Computed values

| Compound | Symmetry | Case | Method | Remark | ²⁷Al principal hyperfine constant Aii (smallest in magnitude) [MHz] | ²⁷Al principal hyperfine constant Aii (middle in magnitude) [MHz] | Aluminum-27 A-tensor principal value with the largest magnitude [MHz] |
|---|---|---|---|---|---|---|---|
| alpha-Al2O3 | R-3c | interstitial Ni, charge +3, spin 1/2, about Ci symmetry, nucleus: Al with 6 O at 1.80 to 2.12 Å, 2.85 Å from the atom with the most spin, mean of 2 alike | HSE06 | the isotropic part lacks core polarization | -1.73 | -3.76 | -4.09 |